Simulation summary

When hydroxylated (001)-oriented monoclinic ZrO2 with 7.5 bridging OH nm⁻², plus 3.7 adsorbed HCl nm⁻² (lateral cell area of 1.07 nm²) is calculated with r²SCAN+rVV10 (remark: from a provisional projection), the ICOHP_avg,before of retained O–Zr back bonds for surface O that ends up bonded to 1 added H is -6.25 eV and the mean ICOHP of the intact O–Zr back bonds after modification, for surface O bonded to 1 added H is -4.48 eV.